According to r²SCAN, Sc3HfPd4 (R-3m) has a zz component of the Hf electric-field-gradient tensor in its principal axis system of 1.11 ×10²¹ V/m², an asymmetry parameter of the electric field gradient at Hf of 0.00, a magnitude of CQ(Hf) of 90.2 MHz and a highest NQR transition frequency for Hf of 19.3 MHz.
At the r²SCAN level, NpFeCoP2 (I-4m2) shows a zz component of the P electric-field-gradient tensor in its principal axis system of 1.68 ×10²¹ V/m² and an asymmetry parameter of the electric field gradient at P of 0.78.